- CoPtGeSi (Pmn21, no. 31): AM05 N(E) within ~0.2 eV of EF 0.235 states/eV per atom